Computed values

fluorinated C-type Y<sub>2</sub>O<sub>3</sub>(111), 9.3 F per nm², etch step *YF3 + *O + HF(g) + H2O(g) → *YF3-F + *O-H + H2O(g) (HF splitting its H-F bond over YF3 and O, with H2O as the proton's relay), simulation box with 1.94 nm² in-plane area | transition-state theory on HSE06-D3(BJ)//r2SCAN+rVV10 (remark: not checked against measurements; the products lie above the transition state; the surface has many forms, and lower ones may exist) | log10 of the rate constant in s⁻¹ for reaction from the adsorbed state at 25 °C: -2.3 | log10 of the rate constant in s⁻¹ for reaction from the adsorbed state at 250 °C: 4.0 | log10 of the rate constant in s⁻¹ for reaction from the adsorbed state at 600 °C: 7.3
a-GaZnO (Ga:Zn = 1:1), Zn atom (bonded to 4 O at 1.95 to 2.03 Å), non-defective cell, melt-quench realization 4 | r2SCAN (remark: such values missed their lab check; a learned potential made the glass) | ⁶⁷Zn NQCC (C_Q): 12.6 MHz | η (EFG): 0.63
periodic bulk crystal of SnF<sub>4</sub> in I4/mmm, etch reaction SnF4(s) + 3 NH3(g) → SnF(NH2)3(g) + 3 HF(g) | HSE06-D3(BJ)//r2SCAN+rVV10 (remark: only r2SCAN+rVV10 has a lab check's verdict) | overall reaction energy, normalized per atom removed: 2.93 eV
hydroxylated hexagonal-phase La<sub>2</sub>O<sub>3</sub> (0001) (OH coverage = 10.0 nm⁻²), reaction O-H* + LaCp3 → O-La(C5H5)2* + CpH (first ligand exchange), slab model with a 1.20 nm² lateral cell | rev-vdW-DF2//r2SCAN+rVV10 (remark: not checked against measurements) | reactant adsorption energy (negative if bound): -1.76 eV | reaction energy ΔE, separated reactants → separated products: -0.80 eV | reaction energy ΔE, separated reactants → separated products, at the most favorable site found: -1.04 eV | energy of the adsorbed products relative to the separated reactants, before desorption: -1.33 eV | desorption energy of the gaseous product: 0.53 eV
beta-Si<sub>3</sub>N<sub>4</sub>, v<sub>N</sub>-H<sub>i</sub> complex, 3-coordinate N site, mean N–Si bond length 1.73 Å, spin-only moments 1 μB (charge +1) and 0 μB (charge 0), charge +1 in a higher-lying local minimum | HISS (remark: one charge is never the lowest (negative U); this method missed its lab check) | (+/0) CTL above the VBM: 1.35 eV | (+/0) CTL below the CBM: 5.28 eV
zincblende Si<sub>0.5</sub>Ge<sub>0.5</sub>, Re<sub>Si</sub>, an ordered alloy, charge 0, spin 1/2, about D2d symmetry, nucleus: Si with 4 Ge at 2.40 Å, 7.85 Å from the atom with the most spin, mean of 4 alike | HSE06 | site spin magnetisation (Voronoi-cell integration): -0.002 electrons | N<sub>p</sub>↑ − N<sub>p</sub>↓ in the atom's PAW sphere: -0.001 electrons
CHC(O)CHCC(a) → CCCHC(C)O(a) + H(a) on the Rh(100) facet | rev-vdW-DF2 (remark: not checked against measurements) | ΔE<sub>r</sub> (each adsorbed species calculated separately): -0.03 eV
W in Im-3m, ordered alloy with Zr on 1 of 16 W sites, neutral W<sub>15</sub>Zr supercell, space group Pm-3m, uniaxial tension along [100], transverse stresses relaxed | r2SCAN | separation of the neighboring tungsten atoms pulled apart most under tensile loading to 0% strain: 3.218 Å | separation of the neighboring tungsten atoms pulled apart most under tensile loading to 1% strain: 3.253 Å | separation of the neighboring tungsten atoms pulled apart most under tensile loading to 2.5% strain: 3.305 Å | separation of the neighboring tungsten atoms pulled apart most under tensile loading to 5% strain: 3.394 Å | separation of the neighboring tungsten atoms pulled apart most under tensile loading to 7.5% strain: 3.484 Å | separation of the neighboring tungsten atoms pulled apart most under tensile loading to 10% strain: 3.579 Å
h-BN, C<sub>B</sub>-C<sub>N</sub> complex, at the measured lattice, charge +1, spin 1/2, about C2v symmetry, nucleus: B with 3 N at 1.43 to 1.48 Å, 3.78 Å from the atom with the most spin, mean of 2 alike | r2SCAN on HSE06 geometries | ¹¹B quadrupolar coupling constant C<sub>Q</sub>: 3.64 MHz | site spin magnetisation (Voronoi-cell integration): -0.003 electrons
cluster of 2 zinc atoms on the otherwise adsorbate-free (110) face of rutile TiO<sub>2</sub>, adsorbed without reacting with the surface | HSE06+D3(BJ)//r2SCAN+rVV10 (remark: the same calculation in r2SCAN+rVV10 missed its lab check; the program warned about an electronic state; depends on the slab's thickness) | E(heaped or upright) − E(flat-lying): 0.47 eV
SiO<sub>2</sub> on Si<sub>0.5</sub>Ge<sub>0.5</sub>(001) pseudomorphic to Si, Si dangling bond (backed by two Si and one Ge, a centre of the Pb family) near the interface, 0.9 Å into the Si0.5Ge0.5 from interface 1, total charge 0, reaction: Si-Cl + H2O → Si-OH + HCl | r2SCAN (remark: one path at one site in one model; only H's modes are counted, with one too many at the saddle; not checked against measurements) | ZPE(TS) − ZPE(initial state), H isotope: -0.031 eV | ΔZPE of the forward barrier for D: -0.022 eV | zero-point energy correction to the reverse barrier for hydrogen: 0.082 eV | ΔE<sub>ZPE</sub>,rev (D): 0.058 eV | ZPE(final state) − ZPE(initial state), H isotope: -0.113 eV | zero-point energy contribution to ΔE of reaction, with deuterium: -0.080 eV
homogeneous gas reaction in which WO<sub>2</sub>Cl<sub>2</sub> and In(CH<sub>3</sub>)<sub>3</sub> swap ligands to yield WO<sub>2</sub>(CH<sub>3</sub>)Cl and In(CH<sub>3</sub>)<sub>2</sub>Cl | PW6B95-D3(BJ)//ωB97X-D3(BJ) (remark: not checked against measurements) | H(products) − H(reactants) at 298 K: -45.4 kJ mol⁻¹
HCl-mediated Sc–O bond scission in the Sc<sub>2</sub>O<sub>3</sub> model cluster Sc(OH)<sub>2</sub>(H<sub>2</sub>O)-OSc(OH)<sub>2</sub>(H<sub>2</sub>O) in water, microsolvated by 3 additional H2O, c(preassociated etchant) = 1 mol/L, entering ligand first adds to the metal center | LC-ωPBE-D3(BJ)/SMD//B3LYP-D4 (remark: this method missed its lab check; includes the metal's uptake of water; the metal may hold too few waters; forms with a further bridge, which can be much lower, were left out) | free energy of the pre-reaction complex with respect to the isolated reactants at 25 °C: -116.3 kJ mol⁻¹ | Gibbs free energy change from the separated reactants to the bond-intact intermediate bearing a new non-water ligand on the metal center at 25 °C: -126.3 kJ mol⁻¹ | Gibbs energy at 25 °C of the second transition state, where the scandium–oxygen bond breaks, referenced to infinitely separated reactants: -82.8 kJ mol⁻¹ | G(product complex) − G(separated reactants) at 25 °C: -93.9 kJ mol⁻¹
model 2 of the a-HfO<sub>2</sub>/a-SiO<sub>2</sub> interface with a nearby O vacancy and added H, at a depth of 0.3 Å in amorphous HfO<sub>2</sub> from interface 1 | HSE06 (remark: one site in one model; the passivant doesn't stay bonded at the defect; an unsure charge correction; this method missed its lab check) | E(+3/+1) − E<sub>V</sub>, with E<sub>V</sub> of amorphous HfO<sub>2</sub>: 2.76 eV
aqueous [Sb(C<sub>6</sub>H<sub>4</sub>O<sub>2</sub>)(OH)<sub>4</sub>]⁻ ion, octahedral, singlet, ligand bound by 2 phenolic O; ligand, in any protonation state: catecholate | ωB97M-V/SMD//B3LYP-D4 with 12 explicit outer waters | total IAO charge on the outer water molecules: -0.23 e
monoclinic HfO<sub>2</sub> in P2<sub>1</sub>/c, Ta<sub>Hf</sub>-N<sub>i</sub> complex, charge +1, spin 1/2, about C1 symmetry, nucleus: N with 1 O at 1.34 Å, 1 Ta at 2.10 Å and 2 Hf at 2.20 to 2.44 Å, part of the defect and with the most spin | DD-PBE0 on HSE06 geometries (remark: this charge is never the stable one) | ¹⁴N isotropic hyperfine coupling constant: 16.1 MHz | axial part b of the ¹⁴N hyperfine interaction (A∥ = a<sub>iso</sub> + 2b): 28.9 MHz | quadrupolar coupling constant C<sub>Q</sub> for nitrogen-14: -4.77 MHz | site spin magnetisation (Voronoi-cell integration): 0.538 electrons